DFT results

Within transition-state theory on optB88-vdW//r2SCAN+rVV10 (no better than guessing on published processes), the initial uptake of tricarbonyl(trimethylenemethane)ruthenium after the inhibitor butanal (100 Pa; a full layer wherever it stays) on TiSi2(001) (C54, bare) vs. SiO2 (amorphous, 4.1 OH/nm²) (precursor at 10 Pa) (remark: r2SCAN+rVV10 missed its lab check on sticking probabilities; first steps on ideal surfaces, not a film's selectivity; one patch of a glass that a learned potential made; the limits are for a further step that takes 1 s or no time; the reference surface relaxed to a lower form; the slab has a lower form; this approach missed its lab check on selectivity; uptake on TiSi2(001) is rough) is found to have a lower limit of log10 of the uptake rate on TiSi2(001) over that on SiO2 (250 °C) of -17.9 and a upper limit of log10 of the uptake rate on TiSi2(001) over that on SiO2 (250 °C) of -15.6.